{"compound": "Ta-Ru-Au compound TaRu₄Au", "space_group": "F-43m", "method": "DFT (PBEsol)", "bulk modulus [GPa]": 274}
{"compound": "CrPt2Cd", "space_group": "P4/mmm", "system": "on the lattice of CrPt2Ag", "method": "DFT (r2SCAN)", "bulk modulus [GPa]": 199}